Computed values

When Ba replacing K in monoclinic KGaH (space group C2/m) (1/24 substitution) is calculated with GGA-PBEsol (remark: doubtful), the net spin magnetic moment per cell is 0.225 μ_B and the maximum site-projected spin moment is 0.008 μ_B.